First-principles data

| crystal | method | remark | result |
|---|---|---|---|
| Hf₀.₈₄Si₀.₁₆O₂ glass | r²SCAN with HSE06's shift | a learned potential made the glass | calculated Tauc gap 5.683 eV; refractive index at 633 nm 1.976 |
| amorphous Ge39Sb27Se34 | r²SCAN with HSE06's shift | a learned potential made the glass; this method failed a lab check: Tauc gap, between like materials | calculated Tauc gap 0.408 eV |